[r2SCAN+rVV10] a shorted capacitor of polar (Pca21) Hf0.5Zr0.5O2 (001) between Ti-ended TiN(111) electrodes, 8 cation planes thick, ordered alloy, rock-salt TiN strained to fit the film, abrupt single-domain model, polarization counted from cubic fluorite, polarized from bottom to top, with one O vacancy between cation planes 5 and 6 from the bottom, on a site that is threefold in the bulk, one per 79 Å², neutral cell, planes counted from the interface that the polarization points away from (remark: not checked against measurements; the film became distorted at an interface): LDOS at EF (cation plane 1) = 0.23 per eV per cation, LDOS at EF (cation plane 2) = 0.014 per eV per cation, LDOS at EF (cation plane 3) = 0.0020 per eV per cation, LDOS at EF (cation plane 4) = 0.00065 per eV per cation, LDOS at EF (cation plane 5) = 0.0025 per eV per cation, LDOS at EF (cation plane 6) = 0.016 per eV per cation